Computed values

1. Co1 Ge1 Ni1 Si1 (P2_1/m), -3% equibiaxial strain in (001): LDA (remark: doubtful: the average over energy may be far from the value at the Fermi level itself, and can even change the other way) average DOS within approximately ±0.2 eV of the Fermi level 0.377 states/eV per atom
2. C6 Mo3 Nb1 W2 (P3m1): PBEsol average DOS within approximately ±0.4 eV of the Fermi level 0.289 states/eV per atom
3. As1 Cl1 Ga1 Li1 (I2_12_12_1), +2% equibiaxial strain in (010): PET-MAD-S 1.6+D3(BJ) (machine-learned potential) (remark: without LO-TO splitting) highest optical phonon frequency at Γ 338 cm-1
4. C1 Co4 Fe4 N1 (P4/mmm): PBEsol ΔHf 0.02 eV/atom
5. Ga1 Th1 (Cmcm), in the ThAl lattice: PET-OMat-S (machine-learned potential) K0 66 GPa
6. α-AlF3 (R-3c): GLLB-SC theoretical bandgap 13.16 eV; vs experiment: band gap = 11.0 eV (approximate value)
7. Au1 S2 Sb1 (C2/m), at a pressure of 1.5 GPa: optB88-vdW density of states at the Fermi energy 0.230 states/eV per atom, average vF 8.024 10⁵ m/s
8. SnSi9 (R3m): PBEsol volume 21.3 Å3/atom
9. Cu1 In1 Ni1 Sn1 (F-43m): PBEsol ΔHf 0.32 eV/atom
10. ordered Ge0.8Si0.2 (Imma), +1.5% equibiaxial strain in (001): PBEsol unit cell dimension a 4.038 Å, unit-cell parameter b 4.040 Å, cell length c 27.66 Å, calculated density 4.690 g cm⁻³, average nearest-neighbor distance ⟨dNN⟩ 2.441 Å, minimum first-shell coordination distance d_min of Si 2.396 Å
11. hexagonal tungsten disilicide (P6_422): r2SCAN K0 238 GPa; vs experiment: WSi2 (I4/mmm): bulk modulus = 222 GPa
12. Cr2 Ge6 Ti1 (C222), -4.5% equibiaxial strain in (001): PBE unit cell dimension a 4.610 Å, unit-cell parameter b 7.938 Å, cell length c 6.814 Å, calculated density 7.827 g cm⁻³, average nearest-neighbor distance ⟨dNN⟩ 2.595 Å, minimum first-shell coordination distance d_min of Ge 2.571 Å